Simulation summary

r2SCAN meta-GGA predicts that Y<sub>3</sub>InN (space group Cmcm, no. 63) has a formation energy of -1.07 eV/atom.

r2SCAN meta-GGA gives Mn<sub>3</sub>Fe<sub>5</sub> (space group Cmmm, no. 65) a bulk modulus of 121 GPa.

r2SCAN meta-GGA predicts that MnSb<sub>3</sub>(211) surface (space group Im-3, no. 204) has a work function of 4.51 eV.

derived from a search for surface states (r2SCAN) gives Sr<sub>2</sub>(O<sub>2</sub>)F<sub>2</sub> (space group C2/m, no. 12) (remark: may differ on a face or cut of like energy) a share of the crystal's semilocal gap that the face keeps of 96 %.

r2SCAN+rVV10 gives Sc<sub>4</sub>Mg<sub>3</sub> (space group I4/mmm, no. 139) a bulk modulus of 53 GPa.

r2SCAN+rVV10 predicts that LaSbS<sub>3</sub> (space group P2<sub>1</sub>/c, no. 14) has a volume of 25.7 Å³/atom.

band alignment in G0W0 (on r2SCAN's bands) gives Cs<sub>2</sub>NaGaF<sub>6</sub>(01-12) surface (space group R-3m, no. 166) an ionisation energy by G0W0 at the most stable face of 9.79 eV and an electron affinity by G0W0 at the most stable face of -1.31 eV.

r2SCAN meta-GGA predicts that Pd<sub>5</sub>Au<sub>2</sub>Sb (space group I4/mmm, no. 139) has a density of 13.46 g/cm³, an energy above competing phases of -4 meV/atom, a cohesive energy of 4.01 eV/atom and a states at Fermi level of 0.48 per eV per atom.

HSE06 hybrid DFT gives Sr2CdO3 (space group Cmcm) a magnetic moment of 0.00 μB/atom.

r2SCAN meta-GGA gives a neutral vacancy on the N sublattice in Y<sub>3</sub>HfN<sub>4</sub> (space group Cmmm, no. 65) a change of the net moment by a vacancy of 0.00 μB.

the study of doping limits (r2SCAN, against HSE06's band edges) gives chalcopyrite CuAlS<sub>2</sub> a n-type doping limit below the conduction-band bottom of 1.475 eV and a p-type doping limit above the valence-band top of -0.28 eV.

r2SCAN meta-GGA predicts that ordered GeTe<sub>0.75</sub>Se<sub>0.25</sub>(010) surface (space group P2/c, no. 13) (remark: on (010), next to Ge and Te) has a barrier to splitting gaseous H2 in r2SCAN of 1.545 eV, an energy of H2's fragments side by side in r2SCAN of 1.21 eV and a transition-state energy for splitting H2 in r2SCAN of 1.54 eV.

r2SCAN meta-GGA gives CaPd2Si (space group Pnma) a magnetic moment of 0.00 μB/atom.

r2SCAN+rVV10 predicts that NbHTe<sub>2</sub> (space group P6<sub>3</sub>/mmc, no. 194) has a volume of 21.0 Å³/atom.

DD-RSH-CAM with spin-orbit coupling predicts that kesterite Ag₂GeS₄Zn (space group I4̄, no. 82) has a computed band gap of 2.67 eV. Measurements on Ag2GeS4Zn (tetragonal, I-42m) find a band gap of 2.5 eV.

r2SCAN+rVV10 gives Cs<sub>3</sub>SbI (space group C2/m, no. 12) a computed least direct gap of 0.64 eV.